{"formula": "AlN", "sg": "P63mc, no. 186", "case": "ordered substitutional alloy with B occupying 1/2 of the Al sites, wurtzite, neutral AlBN2 cell (Cm), whole (0001) planes of B, shear on the (10-10) plane in the [-12-10] direction, other stresses relaxed", "xc": "r2SCAN meta-GGA", "remark": "the cell distorts with no load, and only one orientation of that was followed; B has broken a bond, so the cell is no longer wurtzite", "shear force per unit deformed area at 15.8% shear strain [GPa]": 7.57, "shear force per unit deformed area at 17.5% shear strain [GPa]": 7.28}
{"formula": "Ru", "sg": "Fm-3m, no. 225", "case": "relaxed (111)[11-2] shear, constant hydrostatic P = 4 GPa, stress and strain measured from the pressurized state", "xc": "DFT (PBEsol)", "remark": "past the first instability in r2SCAN", "shear force per unit deformed area at 10.5% shear strain [GPa]": 16.6, "shear force per unit deformed area at 14% shear strain [GPa]": 21.0, "shear force per unit deformed area at 17.5% shear strain [GPa]": 24.1, "shear force per unit deformed area at 21% shear strain [GPa]": 25.3, "shear force per unit deformed area at 24.5% shear strain [GPa]": 24.5}
{"formula": "Si3N4", "sg": "P31c, no. 159", "case": "α-Si3N4-type, (0001)[-12-10] shear, other stresses relaxed", "xc": "DFT (PBEsol)", "remark": "the indices depend on the axes' setting, which may be turned 180° about c from the usual one", "shear force per unit deformed area at 21% shear strain [GPa]": 23.7, "shear force per unit deformed area at 24.5% shear strain [GPa]": 26.9, "shear force per unit deformed area at 28% shear strain [GPa]": 29.6, "shear force per unit deformed area at 29.8% shear strain [GPa]": 30.2}
{"formula": "InAs", "sg": "F-43m, no. 216", "case": "constant hydrostatic P = −2 GPa, (111)[11-2] shear, other σ_ij relaxed, stress and strain referenced to the state under P alone", "xc": "RPBE", "shear force per unit deformed area at 21% shear strain [GPa]": 2.87, "shear force per unit deformed area at 24.5% shear strain [GPa]": 3.12, "shear force per unit deformed area at 28% shear strain [GPa]": 3.33, "shear force per unit deformed area at 31.5% shear strain [GPa]": 3.50, "shear force per unit deformed area at 35% shear strain [GPa]": 3.63, "shear force per unit deformed area at 38.5% shear strain [GPa]": 3.73}
{"formula": "PtSi", "sg": "Pnma", "case": "MnP-type structure, axes b < a < c, in shear on (010) along [100], other stresses relaxed", "xc": "r2SCAN meta-GGA", "remark": "in r2SCAN the structure is unstable, or nearly so, even before it's strained; the structure may change to another form before the highest stress", "shear force per unit deformed area at 30.6% shear strain [GPa]": 6.63, "shear force per unit deformed area at 31.5% shear strain [GPa]": 6.60, "shear force per unit deformed area at 35% shear strain [GPa]": 6.96, "shear force per unit deformed area at 38.5% shear strain [GPa]": 7.50, "shear force per unit deformed area at 42% shear strain [GPa]": 7.83}
{"formula": "NbN", "sg": "Fm-3m", "case": "in shear on (110) along [001], other stresses relaxed", "xc": "DFT (PBEsol)", "remark": "in r2SCAN the structure is unstable, or nearly so, even before it's strained; the structure may change to another form before the highest stress", "shear force per unit deformed area at 48.6% shear strain [GPa]": 61.3, "shear force per unit deformed area at 49% shear strain [GPa]": 61.5, "shear force per unit deformed area at 50.7% shear strain [GPa]": 60.4, "shear force per unit deformed area at 52.5% shear strain [GPa]": 57.4}
{"formula": "Al2Pt", "sg": "Fm-3m, no. 225", "case": "CaF2-type lattice under a superposed hydrostatic pressure of 4 GPa, sheared in the (001) plane in the [110] direction, other stresses relaxed, referenced to the compressed state", "xc": "DFT (PBEsol)", "remark": "past the first instability in r2SCAN", "shear force per unit deformed area at 10.5% shear strain [GPa]": 4.59, "shear force per unit deformed area at 14% shear strain [GPa]": 5.69, "shear force per unit deformed area at 17.5% shear strain [GPa]": 6.28, "shear force per unit deformed area at 21% shear strain [GPa]": 6.66, "shear force per unit deformed area at 24.5% shear strain [GPa]": 6.97, "shear force per unit deformed area at 26.9% shear strain [GPa]": 7.16}
{"formula": "BP", "sg": "F-43m, no. 216", "case": "fully relaxed (111)[-1-12] shear deformation", "xc": "r2SCAN meta-GGA", "shear force per unit deformed area at 21% shear strain [GPa]": 35.5, "shear force per unit deformed area at 24.5% shear strain [GPa]": 39.5, "shear force per unit deformed area at 26.2% shear strain [GPa]": 40.5, "shear force per unit deformed area at 28% shear strain [GPa]": 39.7, "shear force per unit deformed area at 31.5% shear strain [GPa]": 29.2}